First-principles data

anatase titanium dioxide in I41/amd, no. 141, interstitial Zn (Zn(i)) diffusion, path: the lowest for long-range travel, charge +2 by HSE06 hybrid DFT (remark: not checked against measurements) => lowest principal component of the activation elastic dipole tensor, transition state minus the orientation average of the ground state (positive if the crystal expands) -6.7 eV, ΔP2 (ΔP1 ≤ ΔP2 ≤ ΔP3), principal values of the saddle-point elastic dipole minus the orientation-averaged ground-state dipole, positive = expansive 4.2 eV, highest principal value of the activation elastic dipole tensor (saddle point minus orientation-averaged ground state, positive for expansion) 7.0 eV
Zn diffusion along the Σ13 (31-40)[0001] symmetric tilt grain boundary in hcp Ru by r2SCAN meta-GGA (remark: this method missed its lab check) => substitutional Zn energy relative to the most stable Zn site there 0.00 eV, energy of substitutional Zn paired with an Ru-site vacancy, relative to the lowest-energy Zn state there 1.17 eV, energy of the Zn interstitial/interstitialcy relative to the lowest-energy Zn configuration there 1.79 eV
diffusion of the pair of substitutional Mn and a vacancy on Rh sites in bulk CsCl-type RhAl by GGA-PBEsol (remark: not checked against measurements) => activation energy for migration 3.58 eV
hydrolysis of the Si–O bond in the SiO2 cluster model Si(OH)2F-OSiH3 by H2O in aqueous solution, 6 further explicit waters, in pure water, associative path by r2SCAN-D4/SMD//B3LYP-D4 (remark: this method missed its lab check; in ωB97M-V/SMD it lies below a neighboring minimum, so is no barrier from that side) => relative Gibbs energy of TS2 (hydrogen transfer, 25 °C, separated reactants as zero) 27.1 kJ mol⁻¹, Gibbs energy ΔG of transition state 3 (hydrogen transfer step) with respect to infinitely separated reactants at 25 °C 35.8 kJ mol⁻¹, ΔG‡ of TS4 (Si–O bond scission) measured from the separated reactants at 25 °C 42.2 kJ mol⁻¹
SiH3CH3* → SiH2CH3* + H* over Si-terminated NiSi2(111) in the presence of 1.7 PF3 per nm², 1.15 nm² cell by r2SCAN+rVV10//rev-vdW-DF2 (remark: not checked against measurements; an adsorbed state may be short-lived) => ΔEr (each adsorbed species calculated separately) -1.00 eV
2H-molybdenum diselenide, Cd-on-Mo substitution (Cd(Mo)) by r2SCAN+rVV10 with HSE06 band edges => (-1/-2) level relative to the valence band maximum 1.05 eV, (-1/-2) level's depth below the conduction band minimum 0.35 eV
added fluorine atom in amorphous Ta50C25N25, in one cell, at the highest saddle of the easiest endless path, with nearby atoms Ta 2.10, Ta 2.19, Ta 2.24, C 2.36, Ta 2.40, Ta 2.57 Å away by r2SCAN meta-GGA (remark: a learned potential made the glass) => AIM charge of F -0.84 e, estimated fluorine partial volume v_F 6.2 Å³, maximum host-atom displacement (Ta atom) 0.36 Å
reaction IrCl(CO)3* → IrCl(CO)2* + CO* on Si-terminated IrSi(011) (axes b < a < c) precovered with 10.2 H per nm², 1.57 nm² cell by rev-vdW-DF2 (remark: this method missed its lab check on clean surfaces' barriers; the layer rearranges into a higher form than its reference, and a lower one may exist) => activation energy from the adsorbed reactant 0.02 eV, transition-state level on the energy profile, with the gas-phase reactant as zero -2.11 eV, ETS(covered) − ETS(clean), both relative to the gas phase 0.80 eV
amorphous InZnO_x (In/Zn = 1/3), O atom (bonded to 4 Zn; 3.04 Å from the defect) at interstitial H (charge -1; as H on metal; nearest metals Zn at 1.6 Å, Zn at 1.9 Å, In at 2.2 Å, Zn at 3.0 Å and Zn at 3.1 Å) by r2SCAN meta-GGA (remark: not checked against measurements; a learned potential made the glass; usually not the lowest form at this charge; without the cell's charged background, about 0.2 eV higher per unit of positive charge; with the core hole its sign may differ) => initial-state O 1s core-level binding energy shift relative to the O average in the defect-free film 0.16 eV, ΔEB(O 1s, initial state) with respect to the same site in the defect-free cell -0.02 eV
Si3H8* dissociation to SiH3SiH2* and SiH3* on the Si-terminated NbSi2(10-12) surface at a precoverage of 6.5 Br nm⁻², 1.53 nm² cell by rev-vdW-DF2 (remark: this method missed its lab check on clean surfaces' barriers; the surface itself rearranges; the layer rearranges into a higher form than its reference, and a lower one may exist; only an estimate, as no saddle converged; it binds differently on the clean surface; the clean surface's value is doubtful) => ETS(covered) − ETS(clean), both relative to the gas phase 3.23 eV
reaction 3 Ni(CH2CHCH2)2(g) + AlCl3(g) + 9/2 H2(g) → Ni3Al(s) + 6 CH3CHCH2(g) + 3 HCl(g) by rev-vdW-DF2 (remark: this method missed its lab check, putting depositions too far uphill) => ΔE_elec of reaction -3.69 eV, free energy of reaction, ΔGr, at 200 °C and a partial pressure of 1 bar for each gas -4.20 eV, free energy of reaction, ΔGr, at 300 °C and a partial pressure of 1 bar for each gas -4.43 eV, free energy of reaction, ΔGr, at 400 °C and a partial pressure of 1 bar for each gas -4.64 eV
the aqueous cleavage of the Si-O bond of Si(OSiH3)2(O⁻)-OSiH3 (a cluster model of SiO2 in an alkali) by HF with H3O⁺, 3 further explicit waters, etchant at 1 mol/L, its parts already together, associative path by ωB97M-V/SMD//B3LYP-D4 (remark: this method missed its lab check) => electronic energy ΔE of the product complex referenced to the free reactants -137.4 kJ mol⁻¹